Computed values

Q: What does r²SCAN ΔSCF on r²SCAN+rVV10 geometries give for a C atom (bonded to H and 2 C; C-C 1.37 to 1.44 Å) of intact adsorbed MgCp2 on dried a-SiO2 slab with a free OH coverage of 1.4 nm⁻² and strained Si exposed at the surface (coverage 0.69 × 10¹⁴ cm⁻²) (remark: not checked against measurements; one small patch, and a learned potential made the glass; the surface is metastable, as it has a lower form; partly dissociated, with a bond stretched by over 18%; at best metastable, as a reacted form is lower)?
A: The C 1s core-level shift (CLS) referenced to the C atom with H, 2 C and Mg neighbors in an isolated MgCp2 molecule is 1.31 eV, the initial-state C 1s CLS vs. C bonded to H, 2 C and Mg in gas-phase MgCp2 is 2.05 eV and the final-state (screening) contribution to the C 1s binding-energy shift relative to C bonded to H, 2 C and Mg in gaseous MgCp2 is -0.74 eV.

Q: What does HSE06 ΔSCF on r²SCAN+rVV10 geometries give for a C atom (bonded to H and 2 C) of intact adsorbed acetylacetone (enol) on clean Si0.5Ge0.5(100)-p(2×2) with buckled dimers (coverage 0.82 × 10¹⁴ cm⁻²) (remark: not checked against measurements; one random arrangement of the alloy)?
A: The ΔBE(C 1s) vs. C bonded to H and 2 C in Hacac(g) is -1.22 eV.

Task: estimate the r²SCAN ΔSCF result for the As–P complex (AsSi–PSi) in 4H-carborundum (4H polytype, charge 0, on the Si site with 4 C at 1.88 to 1.89 Å and the Si site with 4 C at 1.89 to 1.90 Å, atom: C with 1 P at 1.67 Å and 2 Si at 1.83 Å, 1.7 Å from the defect) (remark: such values missed their lab check).
Answer: C 1s core-level shift relative to the same site in the perfect crystal -0.96 eV, C 1s core-level shift with respect to the site-averaged pristine bulk value -0.99 eV, initial-state contribution to the C 1s core-level shift relative to the same site in the perfect crystal -0.47 eV and ΔEB(C 1s) due to final-state effects (vs. the same site in the pristine host) -0.49 eV

Task: estimate the RPBE ΔSCF on r²SCAN+rVV10 geometries result for a C atom (in a molecule with no bond to the surface; bonded to 3 H and C; one of 3 alike) of intact adsorbed GaEt3 on bare Rh(111) (coverage 1.01 per nm²) (remark: not checked against measurements; at best metastable, as a reacted form is lower; a charge-transfer final state, so the main line may lie higher).
Answer: C 1s core-level shift vs. C bonded to 3 H and C in gaseous TEGa (adsorbate-free surface work function added) -0.89 eV

Q: What does PBEsol ΔSCF on r²SCAN+rVV10 geometries give for a C atom (bonded to N and 3 C; one of 2 alike) of intact adsorbed W(NtBu)2(NMe2)2 on amorphous Al2O3 surface with OH at an areal density of 7.2 nm⁻² (coverage 0.45 × 10¹⁴ cm⁻²) (remark: not checked against measurements; one small patch, and a learned potential made the glass; the surface is metastable, as it has a lower form; at best metastable, as a reacted form is lower)?
A: The core-level C 1s binding-energy shift (relative to C bonded to N and 3 C in gaseous W(NtBu)2(NMe2)2) is 0.06 eV.

Q: What does r²SCAN ΔSCF on r²SCAN+rVV10 geometries give for a C atom (in C16H41HfN4, which has no bond to the surface; bonded to 2 H, N and C; C-N 1.50 Å, C-C 1.52 Å; one of 3 alike) of reacted Hf(NEt2)4 (turned into C16H41HfN4 (with H from the slab, with no bond to the surface)) on Ru(0001), with a full layer of H in fcc hollows (coverage 0.63 per nm²) (remark: not checked against measurements; other products may be lower; the hole is probably overscreened in this small cell)?
A: The core-level C 1s binding-energy shift (relative to C bonded to 2 H, N and C in gaseous Hf(NEt2)4, a mean over 8 such atoms, after adding the adsorbate-free surface's work function) is 1.28 eV and the final-state (screening) part of the C 1s shift (relative to C bonded to 2 H, N and C in gaseous Hf(NEt2)4, a mean over 8 such atoms, after adding the adsorbate-free surface's work function) is -1.24 eV.

Q: What does r²SCAN ΔSCF on r²SCAN+rVV10 geometries give for a C atom (bonded to 2 H, O and C) of intact adsorbed EtOH on fluorinated wurtzite-phase ZnO(10-10) carrying 11.9 F/nm² (coverage 0.75 × 10¹⁴ cm⁻²) (remark: not checked against measurements; the surface is metastable, as it has a lower form)?
A: The C 1s binding energy shift relative to the C bonded to 2 H, O and C in ethanol vapor is 0.09 eV, the initial-state part of the C 1s shift (relative to C bonded to 2 H, O and C in gaseous EtOH) is 1.27 eV and the final-state (screening) part of the C 1s shift (relative to C bonded to 2 H, O and C in gaseous EtOH) is -1.18 eV.

Task: estimate the HSE06 ΔSCF on r²SCAN+rVV10 geometries result for a C atom (in C2F3; bonded to 2 F and C, and to Si of the surface) of reacted hexafluorobutadiene (split into C2F3 (on N and Si), C2F2 (on N and Si) and F (on Si)) on bare β-Si3N4(0001) (coverage 0.67 per nm²) (remark: not checked against measurements; the surface is metastable, as it has a lower form; other products may be lower; less sure, as electrons probably drifted into a level that the hole pulls down).
Answer: C 1s CLS vs. the C site with 2 F and one C as bonded neighbors in gas-phase C4F6 -1.43 eV

Q: What does HSE06 ΔSCF on r²SCAN+rVV10 geometries give for a C atom (bonded to H and 2 N; C-N 1.33 Å) of intact adsorbed 1,2,4-triazole on OH-terminated anatase TiO2(001) (4.7 terminal OH nm⁻²) (coverage 0.78 × 10¹⁴ cm⁻²) (remark: not checked against measurements; the real surface's full reconstruction is left out)?
A: The core-level C 1s binding-energy shift (relative to C bonded to H and 2 N in gaseous triazole, 1.32 and 1.34 Å from its heavy neighbours) is -0.33 eV.

Q: What does PBEsol ΔSCF on r²SCAN+rVV10 geometries give for a C atom (bonded to 3 H and N) of intact adsorbed HNEtMe on uncovered (110) face of molybdenum (coverage 0.89 × 10¹⁴ cm⁻²) (remark: not checked against measurements)?
A: The core-level C 1s binding-energy shift (relative to C bonded to 3 H and N in gaseous HNEtMe, after adding the adsorbate-free surface's work function) is -0.85 eV.

Q: What does HSE06 ΔSCF give for a C atom (bonded to 1 P at 1.80 Å and 3 Si at 1.90 to 1.96 Å; bonded to the added P; 1.3 Å into the 4H-SiC from the interface at the Si face (0001) of 4H-SiC) at a C dangling bond (backed by three C, a C on a Si site of the top layer) with P in place of the C (charge +1; spin moment 1 μB; 0.8 Å into the 4H-SiC from the interface at the Si face (0001) of 4H-SiC) in a stack of SiO2 on the polar faces of 4H-SiC (model 4) (remark: atoms' shifts narrowly missed their lab check; one small model of the interface; the mean of any spin-split line)?
A: The C 1s XPS chemical shift from the mean binding energy in the defect-free 4H-SiC interior is 1.46 eV.

Q: What does RPBE ΔSCF on r²SCAN+rVV10 geometries give for a C atom (bonded to H and 2 C, and to Ir of the surface; one of 4 alike) of intact adsorbed CoCp2 on uncovered (111) face of iridium (coverage 0.98 × 10¹⁴ cm⁻²) (remark: not checked against measurements; partly dissociated, with a bond stretched by over 18%; may be in another magnetic state)?
A: The XPS chemical shift of C 1s vs. C bonded to 4 H in CH4(g) (adsorbate-free surface work function added) is -1.77 eV.